According to r2SCAN+rVV10, a free-standing (210) film of 8 cation layers cut from antipolar orthorhombic (Pbca) Hf0.5Zr0.5O2 (indexed on a 10.0 × 5.2 × 5.1 Å cell, Hf and Zr in alternate planes, bare) (remark: not checked against measurements) has a surface excess stress parallel to the cell edge of length 5.06 Å (positive values indicate tension) of -2.78 N/m, a diagonal component of the surface stress tensor perpendicular to the 5.06 Å lattice vector (tension taken as positive) of 0.69 N/m and an abs. shear surface stress (along the 5.06 Å cell axis) of 0.00 N/m.
According to r2SCAN+rVV10, a freestanding (100)-oriented ZrO2 thin film 6 cation layers thick, cut from the ferroelectric orthorhombic Pca2_1 phase (polar axis ∥ c, 1 O_ads (peroxide)/26 Å² on each face) (remark: not checked against measurements; it may have no barrier to the lower form; only metastable) has a surface excess stress parallel to the cell edge of length 5.06 Å (positive values indicate tension) of 0.65 N/m, a diagonal component of the surface stress tensor perpendicular to the 5.06 Å lattice vector (tension taken as positive) of 0.81 N/m and an abs. shear surface stress (along the 5.06 Å cell axis) of 5.19 N/m.